Ga4Ir4Ni5 [I4/m] by r2SCAN meta-GGA → plasma energy 2.87 eV, rms band velocity at the Fermi level 2.54 ×10⁵ m/s, product of electrical resistivity ρ and carrier mean free path λ 17.9 ×10⁻¹⁶ Ω m², min. plasma freq. 2.78 eV, ħω_p (max) 3.03 eV, ρ × λ (best axis) 13.9 ×10⁻¹⁶ Ω m²
TcCs2OF5 [I4mm] by r2SCAN meta-GGA → d_NN(Tc–O) 1.73 Å, d_NN(Tc–F) 1.94 Å, d_NN(Cs–F) 3.20 Å